Formula & Symmetry & Method & Remark & Result \\
\hline
Ti8Ta & I4/mmm & r2SCAN & - & mean Bader atomic volume of titanium 15.7 Å^3; mean Bader atomic volume of tantalum 30.3 Å^3 \\
ytterbium manganese fluoride (YbMnF$_7$) & P2$_1$ & r2SCAN+U & - & Yb spin moment magnitude (with SOC) 0.89 Bohr magnetons; Mn spin moment magnitude (with SOC) 2.47 Bohr magnetons; total spin moment (SOC included) 2.08 μB per formula unit \\
magnesium iridium germanide (Mg$_2$Ir$_2$Ge) & C2/c & r2SCAN & - & spectral reflectance R(λ) at 450 nm 43 %; spectral reflectance R(λ) at 550 nm 45 %; spectral reflectance R(λ) at 633 nm 45 %; spectral reflectance R(λ) at 650 nm 45 % \\
Sc$_2$O$_2$S & Fddd & r2SCAN & - & DOS effective mass m$_d$* of the conduction band 1.2 m0; N$_C$ (300 K) 3.4e+19 cm⁻³; energy distance from the lowest conduction band to the next 0.36 eV; hole effective mass 1.5 m0; hole DOS mass m$_{dh}$ 1.9 m0; N$_V$ (300 K) 6.4e+19 cm⁻³ \\
FePt6Ga & P4/mmm & r2SCAN & metallic, and in good metals electrons carry most of the heat & Pugh's ratio B/G 2.93; longitudinal speed of sound 4.42 km s⁻¹; transverse sound velocity 2.14 km s⁻¹; average acoustic velocity 2.40 km s⁻¹; characteristic Debye temperature Θ 292 K; minimum phonon thermal conductivity 0.80 W m-1 K-1 \\
Pu7GeBr12 & R-3 & r2SCAN+U & - & ΔH$_f$ -1.8 eV atom⁻¹ \\
CsCeIn2I6 & R3 & r2SCAN+U shifted to the HSE06 gap & - & long-wavelength limit of the optical refractive index n$_∞$ 1.94; clamped-ion dielectric permittivity ε(∞) 3.78; 589 nm refractive index 2.02; optical birefringence (λ → ∞) 0.009; refractive-index anisotropy at 589 nm 0.013; Abbe coefficient 17 \\
Ce-Co-Al compound Ce$_2$Co$_{15}$Al$_2$ & R$\bar{3}$m & r2SCAN & - & occupation n_3p per Al atom 2.5; DOS-weighted average of E − E$_F$ over occupied Al 3p states -4.31 eV \\